Relaxed structures from a DFT study of one N2 molecule on free-standing monolayer 1H-MoS2 with a hole of one ring (three Mo and three S columns)

They can include metastable forms, forms that only their symmetry keeps from distorting, and reference structures, such as a clean host or a free molecule. Many lattices were held, and may come from another functional. Learned potentials proposed many of the starting structures, and made any amorphous part.

A sheet (24 Mo, 2 N and 48 S atoms), relaxed in r2SCAN+rVV10:
74
Lattice="14.2902 8.2505 0 -14.2902 8.2505 0 0 0 17" pbc="T T F"
S 6.354 3.67 6.949
S -7.972 6.427 6.949
S -4.763 6.404 6.949
S 1.591 6.4 6.948
S 4.771 6.413 6.943
S -9.578 9.168 6.931
S -6.355 9.168 6.944
S -3.168 9.164 6.942
S -0.001 9.164 6.949
S 3.174 9.17 6.943
S 6.364 9.174 6.949
S -4.746 11.924 6.948
S 4.738 11.941 6.949
S 1.561 11.962 6.93
S -3.148 3.597 6.96
S 0.027 3.568 6.956
S 3.153 3.605 6.954
S -6.349 3.666 6.96
S -1.583 6.373 6.96
S 7.98 6.435 6.96
S -11.269 6.506 6.971
S 9.601 9.179 6.96
S -1.545 11.969 6.953
S -3.076 14.695 6.955
N -0.397 0.233 8.028
N -1.36 0.787 8.06
Mo -3.158 1.823 8.541
Mo -1.558 4.49 8.501
Mo 1.545 4.53 8.495
Mo -7.956 4.594 8.503
Mo -4.752 4.574 8.517
Mo 4.752 4.58 8.5
Mo -9.621 7.341 8.489
Mo -6.363 7.334 8.5
Mo -3.17 7.326 8.504
Mo 0.008 7.319 8.502
Mo 3.18 7.328 8.503
Mo 6.362 7.334 8.504
Mo 9.623 7.356 8.5
Mo -11.103 10.049 8.489
Mo -7.954 10.073 8.497
Mo -4.756 10.084 8.503
Mo -1.59 10.097 8.499
Mo 1.59 10.103 8.496
Mo 4.758 10.095 8.5
Mo 7.953 10.079 8.517
Mo -6.333 12.836 8.502
Mo 0.036 12.843 8.488
Mo -3.15 12.899 8.494
Mo 3.123 12.912 8.489
S 0.026 3.501 10.004
S 3.149 3.594 10.037
S -7.984 6.435 10.046
S -1.579 6.371 10.047
S 7.985 6.433 10.047
S -11.289 6.518 9.994
S 0.001 9.168 10.05
S 4.725 11.948 10.046
S -1.537 11.978 10.035
S -3.017 14.729 10.002
S -3.153 3.622 10.07
S -6.364 3.674 10.06
S 6.352 3.667 10.05
S -4.768 6.418 10.061
S 1.589 6.39 10.055
S 4.77 6.408 10.063
S -9.586 9.166 10.052
S -6.36 9.17 10.056
S -3.164 9.168 10.062
S 3.17 9.174 10.056
S 6.348 9.171 10.061
S 9.578 9.17 10.07
S -4.738 11.931 10.054
S 1.559 11.97 10.051

A sheet (24 Mo, 2 N and 48 S atoms), relaxed in r2SCAN+rVV10:
74
Lattice="14.2902 8.2505 0 -14.2902 8.2505 0 0 0 17" pbc="T T F"
S 6.351 3.671 6.949
S -7.976 6.43 6.949
S 1.59 6.402 6.948
S 4.769 6.413 6.942
S -9.583 9.171 6.931
S -6.358 9.169 6.944
S -3.17 9.164 6.943
S -0.003 9.165 6.949
S 3.172 9.172 6.944
S 6.362 9.176 6.95
S -4.749 11.924 6.948
S 4.735 11.945 6.949
S 1.558 11.964 6.931
S -3.15 3.599 6.958
S 0.027 3.573 6.953
S 3.15 3.607 6.953
S -6.351 3.668 6.961
S -4.765 6.405 6.95
S -1.583 6.374 6.96
S 7.978 6.436 6.959
S -11.272 6.509 6.97
S 9.599 9.18 6.958
S -1.549 11.969 6.953
S -3.08 14.693 6.952
N -0.413 0.246 7.93
N -1.376 0.798 8.002
Mo -3.16 1.825 8.54
Mo -1.559 4.49 8.499
Mo 1.544 4.531 8.494
Mo -7.959 4.596 8.503
Mo -4.752 4.574 8.518
Mo 4.749 4.581 8.499
Mo -9.625 7.344 8.489
Mo -6.366 7.335 8.501
Mo -3.171 7.327 8.504
Mo 0.007 7.319 8.502
Mo 3.178 7.329 8.503
Mo 6.36 7.334 8.503
Mo 9.622 7.356 8.498
Mo -11.108 10.051 8.487
Mo -7.958 10.074 8.497
Mo -4.758 10.084 8.503
Mo -1.593 10.097 8.5
Mo 1.588 10.105 8.497
Mo 4.756 10.097 8.501
Mo 7.953 10.08 8.518
Mo -6.336 12.836 8.501
Mo 0.031 12.844 8.488
Mo -3.153 12.899 8.494
Mo 3.119 12.916 8.489
S 0.027 3.495 9.999
S 3.147 3.594 10.036
S 6.349 3.667 10.05
S -7.988 6.438 10.047
S -1.579 6.37 10.047
S 7.984 6.434 10.046
S -11.297 6.524 9.992
S -1.54 11.979 10.036
S 4.722 11.951 10.047
S -3.015 14.731 9.999
S -3.152 3.623 10.069
S -6.365 3.676 10.06
S -4.77 6.419 10.061
S 1.588 6.39 10.054
S 4.768 6.409 10.062
S -9.592 9.169 10.051
S -6.363 9.171 10.057
S -3.167 9.168 10.063
S -0.001 9.169 10.051
S 3.168 9.175 10.057
S 6.347 9.173 10.06
S 9.577 9.169 10.068
S -4.741 11.932 10.054
S 1.555 11.973 10.052
